First-principles data

r2SCAN shifted to the HSE06 gap predicts that Li3Rh2NpS6 (space group C2/m) has a calculated absorption onset relative to the band gap of 0.21 eV, a direct absorption onset at α = 10 μm⁻¹ of 1.50 eV, an α_dir(589 nm) of 37 per μm and a photovoltaic efficiency limit of a 0.5 μm film from direct optical transitions of 27.1 %.